Compound & Space group & Case & Method & Result \\
\hline
PtRhCu10 & C2/m & - & HSE06 & calculated band gap 0.00 eV \\
Ag4CaSb2 & R-3m & - & PET-OMAD-S (machine-learned potential) & lowest optical phonon at the zone centre (negative if imaginary) 50.36 cm⁻¹ \\
RbAu3Si & R3m & +1% biaxial strain in the (11-20) plane & HISS & calculated band gap 0.24 eV \\
titanium bismuth selenide (Ti$_2$Bi$_5$Se$_{12}$) & C2/m & - & LDA & formation energy -0.46 eV/atom \\
rubidium mercury bismuth chloride (RbHgBiCl$_6$) & P312 & - & PBEsol+D3(BJ) & calculated band gap 2.91 eV \\
zirconium niobium carbide (ZrNb$_3$C$_4$) & Pm$\bar{3}$m & - & WC & formation energy -0.72 eV/atom \\
Ba3NAs & P63/mmc & - & r²SCAN+SOC & electron effective mass 0.35 m_e \\
molybdenum zinc carbide (Mo$_2$Zn$_2$C) & P6$_3$/mmc & - & r2SCAN & formation energy 0.08 eV/atom \\